Calculated properties

We ran r2SCAN+U on ZrVF<sub>6</sub> in P4/mmm, no. 123 and found that its highest magnetic moment on any atom is 2.22 μB, its net magnetization is 0.00 T and its E(lowest non-FM order) − E(FM) is -22.9 meV per magnetic atom.

When SrCrF4 in I4/mcm is calculated with r2SCAN+U (remark: the magnetic order is undecided), the highest magnetic moment on any atom is 3.07 μB, the net magnetization is 0.53 T and the E(lowest non-FM order) − E(FM) is 0.0 meV per magnetic atom.

We ran r2SCAN+U on double perovskite Ba2CoReO6 and found that its highest magnetic moment on any atom is 2.60 μB, its net magnetization is 0.18 T and its E(lowest non-FM order) − E(FM) is 33 meV per magnetic atom.

We ran DFT-r2SCAN on RbNaEuNbO<sub>5</sub> in P4/nmm, no. 129 and found that its highest magnetic moment on any atom is 6.04 μB, its net magnetization is 0.00 T and its E(lowest non-FM order) − E(FM) is -4 meV per magnetic atom.